compound & space group & system & theory & result \\
\hline
CoPd$_{2}$ & Immm & - & BEEF-vdW & Hill-averaged Poisson ratio 0.318; longitudinal acoustic velocity (polycrystalline average) 4.824 km/s; aggregate shear-wave velocity V$_{S}$ 2.493 km/s; Θ$_{D}$ (elastic) 341.8 K \\
Cd3HgZn3S7 & R3m & neutral S vacancy (site 3 of 7), 42-atom cell & DFT-HSE06 & calculated widest gap in the density of states around E$_{F}$ 1.555 eV; calculated HOMO-LUMO energy gap ΔE$_{HL}$ 1.555 eV \\